HSE06 run on baddeleyite-type hafnium dioxide, (F_O + Lu_Hf) complex, in its lowest form at each charge (remark: not checked against measurements) finished: (+/0) donor level above the valence band = 0.24 eV, rate of change with pressure of E_T − E_V for the (+1/0) level = 0 meV/GPa, d[E_C − ε(+1/0)]/dP = 1 meV/GPa
dielectric-dependent range-separated hybrid r2SCAN run on Nb on Mo's site beside P on S's site in free-standing monolayer 2H-MoS2 (remark: such values missed their lab check) finished: (0/-) acceptor level above the valence band = 1.01 eV, (0/-) acceptor level below the conduction band = 1.74 eV, vacuum-aligned ε(0/-1) = -5.65 eV, (-/2-) double acceptor level above the valence band = 2.17 eV, (-/2-) double acceptor level below the conduction band = 0.59 eV, vacuum-aligned ε(-1/-2) = -4.49 eV
HISS run on c-elemental silicon, Cd_Si, net spin 1 μB at charge -1 and 0 μB at charge -2 (remark: this method missed its lab check) finished: (-/2-) double acceptor level above the valence band = 1.00 eV, (-/2-) double acceptor level below the conduction band = 0.42 eV; vs experimental value: Si (Fd-3m): defect level above the valence band = 0.55 eV (for Cd, double acceptor, singly charged level), defect level below the conduction band = 0.45 eV (for Cd, double acceptor, substitutional)
r2SCAN with HSE06 band edges run on B-niobia, Be_Nb (remark: the host's gap is unsure; the carriers probably lie mostly on the host's atoms) finished: (+/0) donor level above the valence band = 1.43 eV, (+/0) donor level below the conduction band = 2.63 eV
G0W0@r2SCAN + r2SCAN relaxation energies run on beta-yttrium(III) fluoride, Br_F, on the 4c site with 3 Y + 8 F neighbours at a mean 2.63 Å (remark: an unsure finite-size correction; the carriers may be the host's own; a charge may not be stable; the host's gap may be too narrow; not converged with the cell's size; not checked against measurements) finished: (4+/2+) transition level above the valence band = 1.86 eV
HSE06 run on ordered In0.5Al0.5P (space group P-4m2), Na_In finished: (-/2-) double acceptor level above the valence band = 0.85 eV, (-/2-) double acceptor level below the conduction band = 1.41 eV
r²SCAN run on 3C-carborundum, Ag_Si, in its lowest form at each charge (remark: not checked against measurements) finished: (+/0) donor level above the valence band = 0.20 eV, rate of change with pressure of E_T − E_V for the (+1/0) level = 3 meV/GPa, d[E_C − ε(+1/0)]/dP = -6 meV/GPa
HSE06 run on O-site N in amorphous Ga-Zn mixed oxide ([Ga]:[Zn] = 1:1), mean over sites (remark: a learned potential made the glass; not checked against measurements, and a related check on crystals missed) finished: (+/-) transition level above the valence band = 1.52 eV